DFT results

harmonic transition-state theory on optB88-vdW//rev-vdW-DF2 run on reaction Mo((CH3)3CN)2(N(CH3)2)2* → Mo((CH3)3CN)(N(CH3)2)2* + (CH3)3CN* on Mo(110) precovered with 1.7 N(CH3)2 per nm², 1.75 nm² surface supercell (remark: the same calculation in rev-vdW-DF2 missed its lab check on clean surfaces' barriers; may be too fast, as any rise to the separated fragments isn't counted) finished: log10 of the forward rate constant in s⁻¹ (200 °C) = 11.1, log10 of the forward rate constant in s⁻¹ (300 °C) = 11.5, log10 of the forward rate constant in s⁻¹ (400 °C) = 11.7, log10 of the reaction probability per collision from the gas (300 °C, if the layer doesn't block it) = 0.0
harmonic transition-state theory on optB88-vdW//rev-vdW-DF2 run on cyclo[CH(SiI3)CHCHCHCH](ads) → cyclo[CH(SiI2)CHCHCHCH](ads) + I(ads) over Si-terminated Mo3Si (110) (remark: the same calculation in rev-vdW-DF2 missed its lab check on barriers) finished: log10 of the forward rate constant in s⁻¹ (200 °C) = 8.6, log10 of the forward rate constant in s⁻¹ (300 °C) = 9.3, log10 of the forward rate constant in s⁻¹ (400 °C) = 9.8, log10 of the backward rate constant in s⁻¹ (300 °C, per site at unit coverages) = 2.5, log10 of the reaction probability per collision from the gas (300 °C) = 0.0